Computed values

Within transition-state theory on rev-vdW-DF2//r2SCAN+rVV10 (no better than guessing on published processes), the initial uptake of MoCl5 after the inhibitor trimethoxy(propyl)silane (100 Pa; a layer with a one-molecule gap in each cell wherever it stays) on clean TiN(100) vs. a-SiO2 with 4.1 OH/nm² (P_prec = 10 Pa) (remark: this method missed its lab check on sticking probabilities; first steps on ideal surfaces, not a film's selectivity; one patch of a glass that a learned potential made; the slab has a lower form; this approach missed its lab check on selectivity; uptake on SiO2 may be too low; uptake on TiN(100) may be too high) is found to have a log10 of the uptake rate on TiN(100) over that on SiO2 (250 °C) of 2.0, a log10 of the uptake rate on TiN(100) over that on SiO2 (400 °C) of 2.5 and a log10 of the uptake rate on TiN(100) over that on SiO2 (550 °C) of 2.8.